- Na2NbAsO6 (R32): PBE0 computed minimum direct band gap 4.050 eV
- SnGeSi6 (Cm), +1.6% biaxial strain in the (010) plane, other dimensions held: GFN1-xTB (tight binding) energy difference ΔE with respect to the unstrained lattice 6.663 meV atom⁻¹, ⟨σ∥⟩ (tension positive) 2.742 GPa
- O10 Sb1 Ta3 (Pm, No. 6), under uniaxial strain of -0.8% in the [100] direction: GGA-PBEsol average volume per atom 16.5 Å³ per atom
- Ag1 I2 Tl1 (P4/mmm, No. 123): DFT-LDA formation energy from the elements -0.52 eV/atom
- Br3 N1 Y2 (Ibam, No. 72), pressurized to 3 GPa: PBE0@PBE computed energy gap 4.95 eV
- KLaTi2O6 (I-42m), -0.8% biaxial strain in the (001) plane: PET-OMat-S (machine-learned potential) average volume per atom 12.0 Å³ per atom
- Ge3 Si8 Sn1 (P3m1, No. 156), -1.2% (0001) biaxial strain: GGA-PBEsol average volume per atom 21.4 Å³ per atom
- Mo1 Te8 W3 (Pm, No. 6), +2% (001) biaxial strain: PBE+D3(BJ) N(E) within ~0.4 eV of EF 0.334 states/eV per atom, energy difference ΔE with respect to the unstrained lattice 9.292 meV atom⁻¹, ⟨σ∥⟩ (tension positive) 3.127 GPa
- HgZnTe2 (R3m), +2.4% biaxial strain in the (0001) plane: PET-MAD-S 1.6 (machine-learned potential) (remark: without LO-TO splitting) highest optical phonon frequency at Γ 172 1/cm
- In1 La1 N2 (P4/mmm, No. 123): PET-OMat-S (machine-learned potential) (remark: without LO-TO splitting) highest optical phonon frequency at Γ 408 1/cm
- Ge1 O4 Si1 (P21, No. 4), -0.75% (001) biaxial strain: mBJ computed minimum direct band gap 6.378 eV
- Al1 Ga2 In1 Sb4 (Pm, No. 6), (001)-plane biaxial strain: +1.6%, cell clamped out of plane: GGA-PBE (remark: doubtful: the k-mesh, or the interpolation on it, may be too coarse) ⟨σ∥⟩ (tension positive) 1.516 GPa